| Crystal | Functional | Remark | Result |
|---|---|---|---|
| a-HfTiOx (Hf:Ti = 72:28) | r²SCAN+rVV10 | a learned potential made the glass | harmonic c_V at 100 K 0.128 J g⁻¹ K⁻¹; harmonic c_V at 150 K 0.196 J g⁻¹ K⁻¹; harmonic c_V at 200 K 0.250 J g⁻¹ K⁻¹; harmonic c_V at 250 K 0.291 J g⁻¹ K⁻¹; harmonic c_V at 300 K 0.321 J g⁻¹ K⁻¹; harmonic c_V at 400 K 0.360 J g⁻¹ K⁻¹ |
| amorphous Si80B20 oxynitride with 26% N | r²SCAN+rVV10 | a learned potential made the glass; the cells have voids | harmonic c_V at 500 K 1.00 J g⁻¹ K⁻¹; harmonic c_V at 600 K 1.08 J g⁻¹ K⁻¹ |
| amorphous In58Si25Mg17 oxide | r²SCAN+rVV10 | a learned potential made the glass | harmonic c_V at 500 K 0.540 J g⁻¹ K⁻¹; harmonic c_V at 600 K 0.562 J g⁻¹ K⁻¹ |
| amorphous Sb18Si7Te70Se5 | r²SCAN+rVV10 | a learned potential made the glass | harmonic c_V at 500 K 0.210 J g⁻¹ K⁻¹; harmonic c_V at 600 K 0.211 J g⁻¹ K⁻¹ |
| amorphous silicon boron aluminum oxynitride (Si0.67B0.19Al0.14O0.565N0.847) | r²SCAN+rVV10 | a learned potential made the glass | harmonic c_V at 100 K 0.198 J g⁻¹ K⁻¹; harmonic c_V at 150 K 0.354 J g⁻¹ K⁻¹; harmonic c_V at 200 K 0.498 J g⁻¹ K⁻¹; harmonic c_V at 250 K 0.624 J g⁻¹ K⁻¹; harmonic c_V at 300 K 0.732 J g⁻¹ K⁻¹; harmonic c_V at 400 K 0.896 J g⁻¹ K⁻¹ |
| a-Ta0.51Ti0.49Ox | r²SCAN+rVV10 | a learned potential made the glass | harmonic c_V at 100 K 0.156 J g⁻¹ K⁻¹; harmonic c_V at 150 K 0.238 J g⁻¹ K⁻¹; harmonic c_V at 200 K 0.304 J g⁻¹ K⁻¹; harmonic c_V at 250 K 0.354 J g⁻¹ K⁻¹; harmonic c_V at 300 K 0.391 J g⁻¹ K⁻¹; harmonic c_V at 400 K 0.440 J g⁻¹ K⁻¹ |
| a-Hf0.5Lu0.3La0.12Si0.08Ox | r²SCAN+rVV10 | a learned potential made the glass | harmonic c_V at 100 K 0.127 J g⁻¹ K⁻¹; harmonic c_V at 150 K 0.183 J g⁻¹ K⁻¹; harmonic c_V at 200 K 0.226 J g⁻¹ K⁻¹; harmonic c_V at 250 K 0.259 J g⁻¹ K⁻¹; harmonic c_V at 300 K 0.282 J g⁻¹ K⁻¹; harmonic c_V at 400 K 0.312 J g⁻¹ K⁻¹ |
| amorphous Ni0.61Si0.23Mg0.16 alloy | r²SCAN | a learned potential made the glass | harmonic c_V at 100 K 0.260 J g⁻¹ K⁻¹; harmonic c_V at 150 K 0.366 J g⁻¹ K⁻¹; harmonic c_V at 200 K 0.426 J g⁻¹ K⁻¹; harmonic c_V at 250 K 0.461 J g⁻¹ K⁻¹; harmonic c_V at 300 K 0.482 J g⁻¹ K⁻¹; harmonic c_V at 400 K 0.506 J g⁻¹ K⁻¹ |
| amorphous Al45Si30Y25 oxynitride with 12% N | r²SCAN+rVV10 | a learned potential made the glass | harmonic c_V at 100 K 0.213 J g⁻¹ K⁻¹; harmonic c_V at 150 K 0.346 J g⁻¹ K⁻¹; harmonic c_V at 200 K 0.458 J g⁻¹ K⁻¹; harmonic c_V at 250 K 0.549 J g⁻¹ K⁻¹; harmonic c_V at 300 K 0.621 J g⁻¹ K⁻¹; harmonic c_V at 400 K 0.723 J g⁻¹ K⁻¹ |
| amorphous Hf71Al22Ti7 oxide | r²SCAN+rVV10 | a learned potential made the glass | harmonic c_V at 100 K 0.126 J g⁻¹ K⁻¹; harmonic c_V at 150 K 0.192 J g⁻¹ K⁻¹; harmonic c_V at 200 K 0.246 J g⁻¹ K⁻¹; harmonic c_V at 250 K 0.287 J g⁻¹ K⁻¹; harmonic c_V at 300 K 0.318 J g⁻¹ K⁻¹; harmonic c_V at 400 K 0.359 J g⁻¹ K⁻¹ |
| a-Al0.71Nb0.29Ox | r²SCAN+rVV10 | a learned potential made the glass | harmonic c_V at 500 K 0.788 J g⁻¹ K⁻¹; harmonic c_V at 600 K 0.826 J g⁻¹ K⁻¹ |
| amorphous Si57Al38B5 oxide | r²SCAN+rVV10 | a learned potential made the glass | harmonic c_V at 100 K 0.268 J g⁻¹ K⁻¹; harmonic c_V at 150 K 0.425 J g⁻¹ K⁻¹; harmonic c_V at 200 K 0.558 J g⁻¹ K⁻¹; harmonic c_V at 250 K 0.670 J g⁻¹ K⁻¹; harmonic c_V at 300 K 0.762 J g⁻¹ K⁻¹; harmonic c_V at 400 K 0.901 J g⁻¹ K⁻¹ |
| amorphous Si77Al15Na8 oxide | r²SCAN+rVV10 | a learned potential made the glass; the cells have voids | harmonic c_V at 500 K 0.983 J g⁻¹ K⁻¹; harmonic c_V at 600 K 1.05 J g⁻¹ K⁻¹ |
| amorphous Al59Hf41 oxide | r²SCAN+rVV10 | a learned potential made the glass | harmonic c_V at 100 K 0.138 J g⁻¹ K⁻¹; harmonic c_V at 150 K 0.224 J g⁻¹ K⁻¹; harmonic c_V at 200 K 0.299 J g⁻¹ K⁻¹; harmonic c_V at 250 K 0.358 J g⁻¹ K⁻¹; harmonic c_V at 300 K 0.403 J g⁻¹ K⁻¹; harmonic c_V at 400 K 0.463 J g⁻¹ K⁻¹ |
| a-Hf-Zr-O (cation ratio Hf:Zr = 58:42) | r²SCAN+rVV10 | a learned potential made the glass | harmonic c_V at 100 K 0.132 J g⁻¹ K⁻¹; harmonic c_V at 150 K 0.201 J g⁻¹ K⁻¹; harmonic c_V at 200 K 0.256 J g⁻¹ K⁻¹; harmonic c_V at 250 K 0.297 J g⁻¹ K⁻¹; harmonic c_V at 300 K 0.326 J g⁻¹ K⁻¹; harmonic c_V at 400 K 0.364 J g⁻¹ K⁻¹ |
| amorphous silicon magnesium oxynitride (Si0.91Mg0.09O0.244N1.111) | r²SCAN+rVV10 | a learned potential made the glass | harmonic c_V at 100 K 0.179 J g⁻¹ K⁻¹; harmonic c_V at 150 K 0.333 J g⁻¹ K⁻¹; harmonic c_V at 200 K 0.476 J g⁻¹ K⁻¹; harmonic c_V at 250 K 0.600 J g⁻¹ K⁻¹; harmonic c_V at 300 K 0.705 J g⁻¹ K⁻¹; harmonic c_V at 400 K 0.862 J g⁻¹ K⁻¹ |
| amorphous Ge43Si17Se40 | r²SCAN+rVV10 | a learned potential made the glass | harmonic c_V at 500 K 0.357 J g⁻¹ K⁻¹; harmonic c_V at 600 K 0.361 J g⁻¹ K⁻¹ |
| amorphous Ta74Si18Ge8 oxide | r²SCAN+rVV10 | a learned potential made the glass | harmonic c_V at 100 K 0.138 J g⁻¹ K⁻¹; harmonic c_V at 150 K 0.204 J g⁻¹ K⁻¹; harmonic c_V at 200 K 0.255 J g⁻¹ K⁻¹; harmonic c_V at 250 K 0.295 J g⁻¹ K⁻¹; harmonic c_V at 300 K 0.326 J g⁻¹ K⁻¹; harmonic c_V at 400 K 0.369 J g⁻¹ K⁻¹ |
| amorphous Cu0.56Ca0.32B0.12 alloy | r²SCAN | a learned potential made the glass | harmonic c_V at 100 K 0.318 J g⁻¹ K⁻¹; harmonic c_V at 150 K 0.390 J g⁻¹ K⁻¹; harmonic c_V at 200 K 0.427 J g⁻¹ K⁻¹; harmonic c_V at 250 K 0.448 J g⁻¹ K⁻¹; harmonic c_V at 300 K 0.461 J g⁻¹ K⁻¹; harmonic c_V at 400 K 0.476 J g⁻¹ K⁻¹ |
| amorphous Al0.75Y0.133Ni0.117 alloy | r²SCAN | a learned potential made the glass | harmonic c_V at 100 K 0.320 J g⁻¹ K⁻¹; harmonic c_V at 150 K 0.446 J g⁻¹ K⁻¹; harmonic c_V at 200 K 0.515 J g⁻¹ K⁻¹; harmonic c_V at 250 K 0.555 J g⁻¹ K⁻¹; harmonic c_V at 300 K 0.579 J g⁻¹ K⁻¹; harmonic c_V at 400 K 0.605 J g⁻¹ K⁻¹ |
| amorphous Hf50Mg50 oxide | r²SCAN+rVV10 | a learned potential made the glass | harmonic c_V at 100 K 0.142 J g⁻¹ K⁻¹; harmonic c_V at 150 K 0.224 J g⁻¹ K⁻¹; harmonic c_V at 200 K 0.289 J g⁻¹ K⁻¹; harmonic c_V at 250 K 0.338 J g⁻¹ K⁻¹; harmonic c_V at 300 K 0.374 J g⁻¹ K⁻¹; harmonic c_V at 400 K 0.418 J g⁻¹ K⁻¹ |
| a-S0.61Ge0.21Si0.18 | r²SCAN+rVV10 | a learned potential made the glass | harmonic c_V at 500 K 0.589 J g⁻¹ K⁻¹; harmonic c_V at 600 K 0.599 J g⁻¹ K⁻¹ |
| amorphous Al58Si42 oxynitride with 18% N | r²SCAN+rVV10 | a learned potential made the glass | harmonic c_V at 500 K 0.992 J g⁻¹ K⁻¹; harmonic c_V at 600 K 1.05 J g⁻¹ K⁻¹ |
| a-AlBOx (Al:B = 54:46) | r²SCAN+rVV10 | a learned potential made the glass | harmonic c_V at 500 K 1.10 J g⁻¹ K⁻¹; harmonic c_V at 600 K 1.18 J g⁻¹ K⁻¹ |